SrAs2S4 [P1]
functional: r2SCAN
E_form: -0.8 eV/atom

orthorhombic PdTa5 [Cmmm]
functional: LDA
mean atomic volume: 17 Å³ per atom

WSe3 [Im-3], -1% biaxial strain in the (001) plane
functional: PBEsol
lowest zone-center optical phonon frequency (negative if imaginary): 88.94 cm-1

tetragonal NaPPdS4 [I4/mcm]
functional: r2SCAN+D3(BJ)-ATM
theoretical energy band gap: 1.3 eV

rhombohedral Ag3LiS2 [R-3m]
functional: LDA
remark: doubtful: it relaxed to a cell whose proportions differ from the given one's by over 8%
lowest zone-center optical phonon frequency (negative if imaginary): -57.96 cm-1

rhombohedral P2Rb4Sn [R-3m]
functional: PBEsol+D3(BJ)
mean density of states in a window of roughly ±0.2 eV centred on E_F: 1.185 states/eV per atom

orthorhombic Al3GaMo4Zr4 [Amm2], (001) biaxial strain, ε = +1.2%
functional: PET-OMat-S (machine-learned potential)
remark: without LO-TO splitting
highest-frequency Γ mode without LO–TO splitting: 348 cm-1

In2Al5Sb4As3 [R3m], at 2 GPa
functional: PET-OMAD-S+D3(BJ) (machine-learned potential)
mean atomic volume: 26 Å³ per atom